According to LDA, Pt2SnSe6 (space group P-3m1) (remark: doubtful: it includes the strain energy of another functional's geometry) has an energy of formation of -0.37 eV per atom.

At the HSE03 level, Sn2TiS4Se2 (space group P3m1) (under +2.25% shear between [1-100] and [0001]) shows a calculated smallest direct gap of 0.877 eV.